* C2 adsorbate on Rh(211): rev-vdW-DF2 Bader charge on the adsorbate (net) -0.65 e, work function change upon adsorption at one adsorbate per 1.07 nm² 0.14 eV, maximum harmonic vibrational wavenumber of the adsorbate 1251 cm^-1
* H2* on PhEt-covered Ru(0001) (1.3 PhEt nm⁻²), 1.59 nm² cell, PhEt: ethylbenzene: rev-vdW-DF2 Bader charge on the adsorbate (net) -0.08 e, adsorption-induced work function change -0.08 eV, maximum harmonic vibrational wavenumber of the adsorbate 2123 cm^-1